DFT results

| Compound | Symmetry | Case | Method | Result |
|---|---|---|---|---|
| tetragonal PbSnSi2Ge4 | No. 82 | - | PET-OMAD-S (machine-learned potential) | volume 25.1 Å³ per atom |
| tetragonal Ga4P3As | No. 115 | neutral Ga antisite on the P site (GaP) (site 2 of 2), 32-site supercell, all Δμ = 0 relative to the elemental phases | PET-OMat-S (machine-learned potential) | formation energy 2.32 eV |
| rhombohedral TaSiC2(11-20) surface | No. 160 | 8.0 Å thick | GGA-PBEsol | density of states within about 0.2 eV of the Fermi level 0.236 states/eV per atom |
| orthorhombic TaHfSi | No. 69 | - | GGA-PBE | lowest optical phonon at the zone centre (negative if imaginary) 106.8 cm⁻¹ |
| orthorhombic NiCoAs2(001) surface | No. 58 | 12.7 Å thick | GGA-PBEsol | work function 4.93 eV |
| rhombohedral CdMgTe2(11-20) surface | No. 160 | 4.6 Å thick | r²SCAN | ionization potential 5.94 eV |
| FeCo | - | (110) thin film, about 8 Å thick, with titanium in place of the outermost iron | GGA-PBEsol | density of states within about 0.2 eV of the Fermi level 0.775 states/eV per atom; spin polarisation near the Fermi level -19.07 %; largest spin moment on one atom 2.650 μB |
| tetragonal Pb4Pt(101) surface | No. 125 | 6.7 Å thick | GGA-PBEsol | surface energy 0.48 J/m² |
| tetragonal ZrHf3O8 | No. 115 | neutral Zr antisite on the Hf site (ZrHf) (site 2 of 2), 48-atom host supercell | GGA-PBEsol | calculated widest gap near the Fermi level 4.300 eV; calculated gap between filled and empty levels 4.300 eV |
| trigonal Al6As2PSb3 | No. 157 | neutral P antisite on the Al site (PAl) (next to 1 As and 3 Sb), 36-atom host supercell | GGA-PBEsol | mean outward shift of the defect site's first shell of neighbours 0.030 Å; largest shift of a host atom 0.090 Å |
| CsKF2 | P4/mmm | - | r²SCAN | calculated band gap 5.72 eV |
| rhombohedral BiAgPCl | No. 160 | - | r2SCAN+D4 | hole mass (harmonic mean over directions) 0.518 m_e |